Computed values

FeGa2Al6 (P-62m), (10-10) surface, 12.1 Å film by WC => net spin moment 0.1 Bohr magnetons per atom
MgCe (No. 221) by BEEF-vdW (remark: doubtful) => net spin moment 0.4 Bohr magnetons per atom
(11-20) RuCoNi2 surface (No. 187), film thickness 7.6 Å by DFT-PBEsol => net spin moment 0.8 Bohr magnetons per atom
Mn3Fe6SiGe2 (Immm) by DFT-r2SCAN => net spin moment 1.4 Bohr magnetons per atom
Rb2ReBr6 (Fm-3m), (111) surface, 12.1 Å film by DFT-HSE06 (remark: not the ground state) => net spin moment 0.3 Bohr magnetons per atom
(1 1 0) Fe3Al5 surface (No. 123), film thickness 6.2 Å by DFT-r2SCAN (remark: doubtful) => net spin moment 0.6 Bohr magnetons per atom
(0001) Fe2Co2Ge surface (No. 166), film thickness 12.4 Å by DFT-HSE06 => net spin moment 1.9 Bohr magnetons per atom
CoNiGe, (10-10)-oriented slab, about 11 Å thick, orientation given in the ordered crystal's axes, with platinum in place of the outermost cobalt by DFT-r2SCAN => net spin moment 0.3 Bohr magnetons per atom
(1 1 0) CsCl-type NpTe surface, film thickness 10.4 Å by PBEsol+SOC => net spin moment 2.2 Bohr magnetons per atom
CuS2C2O6F6 (No. 2) by r2SCAN+D4 => net spin moment 0.1 Bohr magnetons per atom
V, (111)-oriented slab, t ≈ 8 Å, outermost V atoms replaced with Ti by DFT-PBEsol => net spin moment 0.2 Bohr magnetons per atom
Rb2OsCl4Br2 (No. 139) by DFT-HSE06 => net spin moment 0.2 Bohr magnetons per atom
NaNiO2 (Pmmn), (100) surface, 8.4 Å film by HSE12 => net spin moment 0.4 Bohr magnetons per atom
(0 0 1) VNbO4 surface (No. 88), film thickness 7.6 Å by DFT-HSE06 => net spin moment 0.3 Bohr magnetons per atom
(10-10) La3CoGa3Ge2 surface (No. 189), film thickness 12.4 Å by DFT-PBEsol => net spin moment 0.0 Bohr magnetons per atom
BaMnF4 (No. 36) by HSEsol (remark: not the ground state) => net spin moment 0.8 Bohr magnetons per atom
(1 0 0) LaMnRuP2 surface (No. 119), film thickness 4.0 Å by DFT-PBEsol => net spin moment 0.4 Bohr magnetons per atom
Ti5MnIr6 (No. 10) by DFT-r2SCAN (remark: not the ground state) => net spin moment 0.3 Bohr magnetons per atom
FePt4Ni4 (I4/mmm), (110) surface, 11.1 Å film by WC => net spin moment 0.8 Bohr magnetons per atom
(1 0 0) HoCo2Si2 surface (No. 139), film thickness 3.8 Å by DFT-PBEsol => net spin moment 0.7 Bohr magnetons per atom
(1 0 0) V3Co7 surface (No. 12), film thickness 12.4 Å by r2SCAN+rVV10 (remark: doubtful) => net spin moment 0.3 Bohr magnetons per atom
MnFe4Ni5 (P4/m), (101) surface, 8.9 Å film by DFT-HSE06 => net spin moment 2.0 Bohr magnetons per atom
(1 0 0) Hf2TiCrN4 surface (No. 119), film thickness 6.6 Å by DFT-r2SCAN => net spin moment 0.5 Bohr magnetons per atom
FeTaNbO6 (No. 8) by SCAN+rVV10 => net spin moment 0.4 Bohr magnetons per atom
CoNi2, (001) film, about 10 Å thick, with Si for the outermost Ni by DFT-HSE06 => net spin moment 0.9 Bohr magnetons per atom
(1 0 0) Pt2Ni surface (No. 139), film thickness 8.1 Å by DFT-HSE06 => net spin moment 0.7 Bohr magnetons per atom
(1 1 0) Mn2IrAl surface (No. 216), film thickness 6.2 Å by DFT-r2SCAN => net spin moment 2.1 Bohr magnetons per atom
(1 1 0) V2FeNiSn2 surface (No. 122), film thickness 4.1 Å by DFT-PBEsol => net spin moment 0.3 Bohr magnetons per atom
(10-10) TaRuCo surface (No. 194), film thickness 14.6 Å by DFT-PBEsol => net spin moment 0.1 Bohr magnetons per atom
RhCoNiAl3 (No. 156) by DFT-PBEsol => net spin moment 0.1 Bohr magnetons per atom
Hf2WTiO8 (Cmm2), (010) surface, 10.1 Å film by HISS => net spin moment 0.1 Bohr magnetons per atom
NdRh2B2C (I4/mmm) by DFT-PBEsol => net spin moment 0.5 Bohr magnetons per atom